HSE06 hybrid DFT predicts that S on O's site next to a vacancy of O in monoclinic HfO2 (space group P21/c) (on the O site with 3 Hf neighbours at a mean 2.08 Å and the O site with 3 Hf neighbours at a mean 2.08 Å, net spin 1 μB at charge +3 and 0 μB at charge +2, in a metastable form at charge +2) (remark: it has rearranged away from the named sites; one charge is never the lowest (negative U)) has a (2+/3+) level relative to the valence band maximum of 1.11 eV and a (2+/3+) level's depth below the conduction band minimum of 4.61 eV. r2SCAN meta-GGA gives an interstitial H atom neighboring a N dopant on an O site in tetragonal GeO$_{2}$ (charge 0, Cs symmetry, local vibrational mode: the highest of 3, mainly a stretch of N-H) a mode kinetic energy fraction on the defect H of 0.94, a mode kinetic energy fraction on the defect N of 0.06 and a tilt of the defect H atom's oscillation direction away from the c-axis of 90 deg.